Task: estimate the PBE+D3(BJ) result for In2SeS (space group R3m) (remark: without LO-TO splitting).
Answer: highest optical phonon frequency at Γ 264 1/cm

Task: estimate the SevenNet-l3i5 (machine-learned potential) result for Ba2Bi2O2Se3 (space group C2/m) (remark: without LO-TO splitting).
Answer: highest optical phonon frequency at Γ 514 1/cm

Q: What does SevenNet-0 (machine-learned potential) give for ZrTa2Ga9 (space group C2/m) (remark: without LO-TO splitting)?
A: The highest optical phonon frequency at Γ is 238 1/cm.

Q: What does GGA-PBEsol give for IrNi2Cu (space group Pmmm) (remark: without LO-TO splitting)?
A: The highest optical phonon frequency at Γ is 260 1/cm.

Q: What does MACE-MPA-0+D3(BJ) (machine-learned potential) give for Bi2Sb2Se3Te3 (space group Pm) (remark: without LO-TO splitting)?
A: The highest optical phonon frequency at Γ is 180 1/cm.

Task: estimate the EAM (force field) result for WMo3 (space group C2/m) (remark: without LO-TO splitting).
Answer: highest optical phonon frequency at Γ 280 1/cm

Q: What does GGA-PBEsol give for CdHgSTe (space group R3m) (remark: without LO-TO splitting)?
A: The highest optical phonon frequency at Γ is 258 1/cm.

Q: What does SevenNet-l3i5 (machine-learned potential) give for Li2TaNbO6 (space group R-3) (remark: without LO-TO splitting)?
A: The highest optical phonon frequency at Γ is 863 1/cm.

Q: What does EAM (force field) give for Fe3Ni2 (space group C2/m) (remark: without LO-TO splitting)?
A: The highest optical phonon frequency at Γ is 281 1/cm.

Q: What does GGA-PBEsol give for HgZn5Te6 (space group Cm) (remark: without LO-TO splitting)?
A: The highest optical phonon frequency at Γ is 190 1/cm.

Task: estimate the GGA-PBE result for Pb2SnSSe2 (space group P3m1) (remark: without LO-TO splitting).
Answer: highest optical phonon frequency at Γ 190 1/cm

Q: What does GGA-PBEsol give for Ti4CN3 (space group P4/mmm) (remark: without LO-TO splitting)?
A: The highest optical phonon frequency at Γ is 635 1/cm.